crystal; symmetry; method; remark; result
La4RhO7 (lanthanum rhodium oxide); C2/m; r²SCAN; the magnetic order is undecided; "largest atomic moment 0.60 μB; magnetisation 0.06 T; lead of parallel spins over the best other order 0.0 meV per magnetic atom"
Ba4Sc3O10; I4/mmm; r²SCAN; the magnetic order is undecided; "largest atomic moment 0.34 μB; magnetisation 0.13 T; size of the spin polarisation at Fermi level 100 %; lead of parallel spins over the best other order 4 meV per magnetic atom"